First-principles data

[r2SCAN + SOC] C11H11NO4S in P-1: bandgap (r2SCAN, SOC included) = 2.49 eV
[r2SCAN + SOC] BaSr₃Zr₄O₁₂ in Pm, no. 6: bandgap (r2SCAN, SOC included) = 4.12 eV
[r2SCAN + SOC] tavorite-type LiTiO(PO₄): bandgap (r2SCAN, SOC included) = 3.64 eV
[r2SCAN + SOC] C14H19CrNO2S2 in P-1: bandgap (r2SCAN, SOC included) = 2.35 eV
[r2SCAN + SOC] Ga2TiO5 in Cmcm: bandgap (r2SCAN, SOC included) = 3.39 eV
[r2SCAN + SOC] FrTaN₂ in Fd3̄m, no. 227: bandgap (r2SCAN, SOC included) = 2.42 eV
[r2SCAN + SOC] C₉H₁₂OS₅ in P1̄, no. 2: bandgap (r2SCAN, SOC included) = 2.26 eV
[r2SCAN + SOC] Ac₂ZrN₂S₂ in I4/mmm, no. 139: bandgap (r2SCAN, SOC included) = 1.22 eV
[r2SCAN + SOC] Ba₂SnF₈ in C2/m, no. 12: bandgap (r2SCAN, SOC included) = 5.39 eV
[r2SCAN + SOC] K₃AgMo₂O₈ in P3̄m1, no. 164: bandgap (r2SCAN, SOC included) = 3.48 eV
[r2SCAN + SOC] CsPbCl5 in Immm: bandgap (r2SCAN, SOC included) = 1.40 eV
[r2SCAN + SOC] C₁₃H₁₄FNO₂S₂Si in P1̄, no. 2: bandgap (r2SCAN, SOC included) = 3.14 eV
[r2SCAN + SOC] Tl₂TeBr₂Cl₄ in I4/m, no. 87: bandgap (r2SCAN, SOC included) = 2.34 eV
[r2SCAN + SOC] C₁₆H₁₉NO₃ in P1̄, no. 2: bandgap (r2SCAN, SOC included) = 3.80 eV
[r2SCAN + SOC] Sr4OI6 in P63mc: bandgap (r2SCAN, SOC included) = 4.24 eV
[r2SCAN + SOC] NaSn(C₂O₄)F·H₂O in P1̄, no. 2: bandgap (r2SCAN, SOC included) = 3.02 eV